Crystal & Space group & Theory & Result \\
\hline
NaPuW2O8 & #82 & r²SCAN & effective DOS N_v (T = 300 K) 1.9e+21 cm⁻³; splitting between the top valence band and the next same-spin band 0.29 eV; ΔE to VB top of opposite spin 2.99 eV \\
Ti2Pt2Zn & #127 & r²SCAN & CIELAB lightness L* 80; a* value 0.00; color parameter b* 4; metric chroma C*_ab 4 \\
HfZrTiNi2Pd2As4 & #6 & r²SCAN & V_zz at the Hf nucleus -8.75 ×10²¹ V/m²; Hf quadrupolar asymmetry parameter η_Q 0.20; modulus of the hafnium nuclear quadrupole coupling e²Qq/h 713 MHz; highest nuclear quadrupole resonance frequency of hafnium 152 MHz; V_zz at the Zr nucleus -5.54 ×10²¹ V/m²; Zr quadrupolar asymmetry parameter η_Q 0.79 \\
ScMn2CP & Cmcm & r²SCAN & largest sphere-integrated spin magnetic moment 1.96 μB; relative energy of the lowest-lying non-altermagnetic spin structure (lowest altermagnet taken as zero) -59 meV per magnetic atom \\
La2Co4GaAl & P-3m1 & r2SCAN with spin–orbit coupling & magnetocrystalline anisotropy constant -1.24 MJ/m³; anisotropy energy E_ani -0.30 meV per magnetic atom; spin magnetization 0.45 T \\
Y8AgGe3Te4 & #166 & r2SCAN+rVV10 & ⟨ε_2^inter⟩ (800–2500 nm) 14 \\
BaTaVO6 & P3 & r²SCAN & E(VB) − E(VB−1) 0.14 eV \\
Na5InSe4 & P21/m & r2SCAN+rVV10 & formation energy per atom -1.18 eV per atom \\
Sr2Rh4AuSb3 & P-4m2 & r²SCAN & density ρ 8.80 g cm⁻³ \\
Ta4Co3 & #191 & r²SCAN & rigidity modulus 114 GPa; elastic modulus 291 GPa; ν 0.28; density ρ 14.6 g cm⁻³; bulk modulus B 216 GPa; A^U 0.37 \\
ordered YSe0.25S0.75 & #194 & r²SCAN & formation energy per atom -2.21 eV per atom \\
C12H10CuN2O8 & #2 & r2SCAN+rVV10 & average QTAIM atomic volume of N 12.3 Å³; average QTAIM atomic volume of H 3.3 Å³; average QTAIM atomic volume of Cu 10.4 Å³; average QTAIM atomic volume of C 8.3 Å³; average QTAIM atomic volume of O 15.8 Å³ \\